[transition-state theory on rev-vdW-DF2//r²SCAN+rVV10] fluorinated α-Al2O3(0001), with 10.2 F per nm², ligand transfer F* + SiBr4 → Br* + SiFBr3, which hands Br to a top Al atom (originally bonded to 2 O and 2 F), 1.37 nm² cell (remark: r2SCAN+rVV10 missed its lab check on barriers; the starting site has a lower form): log10 r (r in s⁻¹ per free site) from the gas phase at 1 Torr, 150 °C = -4.2, log10 r (r in s⁻¹ per free site) from the gas phase at 1 Torr, 250 °C = -3.3, log10 r (r in s⁻¹ per free site) from the gas phase at 1 Torr, 350 °C = -2.8, base-10 logarithm of the forward rate constant in s⁻¹ at 150 °C, with the adsorbed state as the initial state = 5.6, base-10 logarithm of the forward rate constant in s⁻¹ at 250 °C, with the adsorbed state as the initial state = 6.8, base-10 logarithm of the forward rate constant in s⁻¹ at 350 °C, with the adsorbed state as the initial state = 7.7
[rev-vdW-DF2//r²SCAN+rVV10] hydroxylated HfO2(-111) of the monoclinic phase, with 2.3 terminal and 2.3 bridging OH groups per nm², reaction O-Mg(C5H5)* + H2O → O-Mg(OH)* + CpH (co-reactant's ligand exchange; following O-H* + MgCp2 → O-Mg(C5H5)* + CpH; the grafted Mg is bonded to two O and one OH of the surface), 1.31 nm² supercell (remark: r2SCAN+rVV10 missed its lab check on barriers; a higher saddle may lie on the way; the barrier may be largely the molecule's release from another site; the saddle covers only a later part of the step; the saddle covers only part of the step): ΔE‡_rev (adsorbed products → TS) = 0.49 eV
[r2SCAN] amorphous Ga2O3, Ga atom (neighbours O at 1.89, 1.92, 2.09 and 2.09 Å; nearest metal Ga at 3.05 Å; 1.76 Å from the defect) with the most spin in its sphere at an O vacancy with one H 2.5 Å away (charge 0; as H on metal; the missing O was bonded to 3 Ga; the metals nearest to the vacant site are Ga at 1.8 Å, Ga at 1.8 Å, Ga at 2.5 Å, Ga at 3.1 Å and Ga at 3.4 Å) (remark: a learned potential made the glass; this form is never the stable one in HSE06): l = 0 component of the spin population in the atom's PAW augmentation sphere = 0.137 electrons, α minus β p-electron population in the atom's PAW sphere = 0.095 electrons, d-projected spin population within the atomic PAW sphere = 0.005 electrons
[rev-vdW-DF2//r²SCAN+rVV10] fluorinated anatase TiO2(001), with 4.7 terminal F per nm², after replacing 3.1 O per nm² by 2 F each, 1.28 nm² cell (remark: a rebuilt layer, which a real surface needn't reach): modification-induced vacuum level shift, measured against the potential deep inside the slab = 0.26 eV
[r²SCAN+rVV10] α-cristobalite SiO2(101) surface with 4.9 single silanol groups per nm², band of the bend of OH bonded to Ge (the lower in wavenumber of 2 such; one mode per cell) at the reacting site after the step Ge-O-H* + Hf(NMe2)4 → Ge-O-Hf(NMe2)3* + HNMe2 (earlier: GeCl4 binds at O-H and loses Cl as HCl, then H2O replaces the grafted group's Cl with OH, releasing HCl (three times)), cell area 1.6 nm² (remark: such values missed their lab check in r2SCAN+rVV10; the product may have lower forms): harmonic frequency = 1194 cm-1, ν̃_harm with H replaced by ²H = 878 cm-1
[r2SCAN] amorphous In-Ga-Zn oxide (In:Ga:Zn = 1:2:1), O atom (bonded to 1 In, 1 Ga and 1 Zn; 3.27 Å from the defect) at an O vacancy (charge +2; the missing O was bonded to 1 In and 2 Ga; nearest metals Ga at 2.1 Å, Ga at 2.3 Å, In at 3.2 Å, In at 3.4 Å and Ga at 3.5 Å) (remark: not checked against measurements; a learned potential made the glass; the structure isn't a minimum in HSE06; includes a lasting rearrangement of the glass; without the cell's charged background, about 0.2 eV higher per unit of positive charge; with the core hole its sign may differ): initial-state O 1s core-level binding energy shift relative to the O average in the defect-free film = -0.16 eV, initial-state ΔBE(O 1s) vs. the same atom without the defect = 0.36 eV
[rev-vdW-DF2] SiH2Cl2/iPr-amd-covered CoSi2(111) (Si-terminated, 1.3 iPr-amd/nm²), 1.49 nm² cell, iPr-amd: N,N'-diisopropylacetamidinate (remark: this method missed its lab check on clean surfaces): adsorbate binding energy (negative = attractive) = -0.36 eV
[PBEsol ΔSCF on r²SCAN+rVV10 geometries] bare bixbyite In2O3(111), Hf atom (bonded to 4 N, and to O of the surface) of intact adsorbed Hf(NEtMe)4, coverage 0.56 per nm² (remark: not checked against measurements; less sure for a transition metal in a compound): Hf 4f7/2 core-level shift (CLS) referenced to Hf coordinated by 4 N in the free Hf(NEtMe)4 molecule = 0.74 eV
[transition-state theory on rev-vdW-DF2//r²SCAN+rVV10] Ge(111):H with one H per top Ge, etch step Br2(g) → Br (on a further Ge and a further Ge) + Br (on a further H), with the surface's Ge-Ge and Ge-H parted, which frees HBr (the first reaction of Br2 near the Ge-Ge back bond of (*Ge)GeBr3; once the site has reacted with 2 HBr), 1.25 nm² surface cell (remark: r2SCAN+rVV10 missed its lab check on barriers; a lower path may exist; another bond may react more easily; the saddle may be that of another motion): log10 r (r in s⁻¹ per free site) from the gas phase at 1 Torr, 25 °C = -7.6, log10 r (r in s⁻¹ per free site) from the gas phase at 1 Torr, 250 °C = -3.7, log10 r (r in s⁻¹ per free site) from the gas phase at 1 Torr, 600 °C = -1.5, base-10 logarithm of the forward rate constant in s⁻¹ at 25 °C, with the adsorbed state as the initial state = -4.6, base-10 logarithm of the forward rate constant in s⁻¹ at 250 °C, with the adsorbed state as the initial state = 2.4, base-10 logarithm of the forward rate constant in s⁻¹ at 600 °C, with the adsorbed state as the initial state = 6.1
[harmonic transition-state theory on RPBE//rev-vdW-DF2] surface reaction CH3CH2OH(ads) + I(ads) → CH3CH2O(ads) + HI(ads) on Mo(110) bearing 5.3 preadsorbed I per nm², surface cell area 1.12 nm² (remark: the layer rearranges into a higher form than its reference, and a lower one may exist): log10 of the forward rate constant in s⁻¹ at 200 °C, per site at unit coverages = -5.7, log10 of the forward rate constant in s⁻¹ at 300 °C, per site at unit coverages = -2.5, log10 of the forward rate constant in s⁻¹ at 400 °C, per site at unit coverages = -0.3, log10 of the reverse reaction rate per site in s⁻¹ at unit coverages and 300 °C = 7.0
[r²SCAN+rVV10] clean GaN(10-10), C atom (bonded to H, N and 2 C; one of 2 alike) of intact adsorbed SiH3(NiPr2), surface coverage 1.01 nm⁻² (remark: at best metastable, as a reacted form is lower): bond length d(C-H) = 1.09 Å, bond length d(C-N) = 1.52 Å, minimum bond distance r_min(C–C) = 1.52 Å, longest C–C bond = 1.53 Å, height h above the top non-H atom of the adsorbate-free slab = 3.0 Å
[optB88-vdW//rev-vdW-DF2] the reaction tmm* → CH2C(CH)CH2* + H* on Al/Cu-terminated η2-CuAl(001) (axes b < c < a), tmm: trimethylenemethane (remark: not checked against measurements): energy of reaction with all species adsorbed separately = 0.87 eV
[RPBE//rev-vdW-DF2] the reaction Ru(dmbd)(CO)2* → Ru(dmbd)(CO)* + CO* on Al/Ru-terminated RuAl(110), dmbd: 2,3-dimethylbutadiene (remark: this method puts whole depositions too far uphill): energy of reaction with all species adsorbed separately = -0.67 eV
[LAK on r²SCAN geometries] amorphous InGaZnO_x (In/Ga/Zn molar ratio 5/1/3), In atom (neighbours O at 2.07, 2.07, 2.10 and 2.15 Å; H at 1.81 Å; nearest metal Zn at 3.22 Å; 1.81 Å from the defect) at interstitial H (charge -1; as H on metal; nearest metals In at 1.8 Å, In at 1.9 Å, Zn at 2.7 Å, Zn at 3.4 Å and In at 3.4 Å) (remark: such values missed their lab check, which had only other elements; a learned potential made the glass; usually not the lowest form at this charge; includes a lasting rearrangement of the glass): ¹¹⁵In C_Q = 151 MHz, asymmetry parameter of the nuclear quadrupole interaction = 0.83
[G0W0@ωB97X-D3(BJ)//ωB97X-D3(BJ)] gaseous RuCp(CO), name: carbonyl(cyclopentadienyl)ruthenium (remark: not checked against measurements): vertical ionization energy from occupied level 1 (counted from the HOMO, degenerate levels as one) = 6.6 eV, vertical ionization energy from occupied level 2 (counted from the HOMO, degenerate levels as one) = 7.2 eV, vertical ionization energy from occupied level 3 (counted from the HOMO, degenerate levels as one) = 7.6 eV, vertical ionization energy from occupied level 4 (counted from the HOMO, degenerate levels as one) = 7.9 eV, vertical ionization energy from occupied level 5 (counted from the HOMO, degenerate levels as one) = 8.3 eV, vertical ionization energy from occupied level 6 (counted from the HOMO, degenerate levels as one) = 8.6 eV
[ωB97M-V/SMD//B3LYP-D4] second transition state in the aqueous oxidation of the Si-Si bond of SiF3-Si(SiH3)(GeH3)2 (a cluster model of SiGe) by peracetic acid, 3 further explicit waters, etchant at 1 mol/L, multistep oxidation; at this point: Si-O forms, Si-Si breaks, O-O breaks and H transfer: Si(central)–Si(leaving) Wiberg index = 0.69, IAO charge on the central Si atom = 1.75 e, leaving-silicon IAO charge = -0.12 e
[LDA on r²SCAN+rVV10 geometries] a shorted capacitor of wurtzite Al0.67Sc0.33N (0001) between Ru(0001) electrodes, 8 cation planes thick, ordered alloy with zigzag chains of the rarer cation, hcp Ru strained to fit the film, abrupt single-domain model, with 1/3 N removed for each outermost cation at its top interface (remark: not checked against measurements; such voltages were far off in lab checks, mostly with the wrong sign): (φ_n^top − φ_n^bottom)/e at zero displacement field = -0.45 V
[HSE06 on r²SCAN geometries] amorphous InGaZnO4 of low density (5.24 g/cm³), In atom (neighbours O at 2.06, 2.10, 2.15 and 2.16 Å; nearest metal Zn at 2.91 Å; 1.86 Å from the defect) at an O vacancy with one H 3.8 Å away (charge 0; as H on metal; the missing O was bonded to 1 In and 2 Zn; the metals nearest to the vacant site are Zn at 1.8 Å, In at 1.9 Å, Zn at 2.1 Å, Zn at 2.5 Å and Zn at 3.2 Å) (remark: not checked against measurements; a learned potential made the glass; this method's Ga and In couplings were 30 to 70% too small in two measured radicals; the isotropic part lacks core polarization; this form is never the stable one in HSE06): isotropic part of the ¹¹⁵In hyperfine tensor = 1049 MHz, principal value of A(¹¹⁵In) with the smallest magnitude = 993 MHz, A_mid(¹¹⁵In) (hyperfine principal value of intermediate magnitude) = 1000 MHz, ¹¹⁵In A-tensor principal value (largest by absolute value) = 1155 MHz
[rev-vdW-DF2] cyclo[CH(SiCl3)CHCHCHCH] adsorbed on Mo/Si-terminated tetragonal MoSi2(110) (remark: some starts fell apart, so it may be short-lived): ΔE_ZPE upon adsorption = 0.01 eV, net charge of the adsorbed species by Bader analysis = -1.47 e, work function shift on adsorption at 1 adsorbate per 1.25 nm² = 0.21 eV, largest harmonic frequency of the adsorbed species = 3081 cm-1
[RPBE//rev-vdW-DF2] decomposition of CH3CH2I* to C2H5* + I* on the (0001) surface of ruthenium precovered with ethylbenzene at 1.3 molecules per square nanometer, 1.59 nm² cell, PhEt: ethylbenzene (remark: the clean surface's cell may differ in width): change in transition-state energy from the clean surface, with both energies relative to the gas = 0.64 eV
[r²SCAN+rVV10] short-circuited RhAl(001)/Ga0.67Sc0.33N(0001)/RhAl(001) capacitor with a wurtzite film and Rh-terminated electrodes, 8 cation layers thick, ordered alloy with zigzag minority-cation chains, CsCl-type RhAl strained to match the film, abrupt interfaces, single domain (remark: not checked against measurements): principal strain ε_min of the electrode constrained to the film lattice (negative if compressive) = -3.8 %, higher principal misfit strain in the electrode fitted to the film (+ tensile, − compressive) = 0.0 %
[DD-r²SCAN] tetragonal SrTiO3 (space group I4/mcm), Ag on Ti's site, net spin 1 μB at charge 0 and 2 μB at charge -1 (remark: one charge is never the lowest (negative U); depends on the cell's size; may include a distortion of the host itself; such values missed their lab check): vertical photoluminescence energy for electron capture at charge 0 = 1.54 eV, vertical optical ionization energy, electron to the conduction band, initial charge state -1 = 3.67 eV, photon energy of vertical emission on hole capture at charge -1, if radiative = 0.08 eV, optical ionization energy (vertical) for hole detrapping from charge 0 = 2.21 eV
[HSE06] zinc-blende Si0.5Ge0.5, Se_{Si} center, an ordered alloy, charge +1, spin 1/2, about Td symmetry, nucleus: Ge with 4 Si at 2.40 Å, 6.6 Å from the atom with the most spin, mean of 12 alike: site spin magnetisation (Voronoi-cell integration) = 0.001 electrons, local s-channel spin population (PAW-sphere projection) = 0.001 electrons
[r2SCAN] amorphous GaZnO_x (Ga/Zn = 1/2), Ga atom (with a share of the trapped electrons; neighbours O at 1.88, 1.95 and 1.97 Å; nearest metal Zn at 2.40 Å; 5.83 Å from the defect) at interstitial H (charge -1; as a hydroxyl; nearest metals Zn at 2.2 Å, Zn at 2.4 Å, Zn at 2.5 Å, Zn at 2.6 Å and Zn at 2.7 Å) (remark: not checked against measurements; a learned potential made the glass; metals trap two of the electrons, and in HSE06 such forms are almost never as stable as charge +1; includes a lasting rearrangement of the glass; without the cell's charged background, about 0.2 eV higher per unit of positive charge; with the core hole its sign may differ): initial-state Ga 1s core-level binding energy shift relative to the Ga average in the defect-free film = -0.15 eV, initial-state ΔBE(Ga 1s) vs. the same atom without the defect = -0.64 eV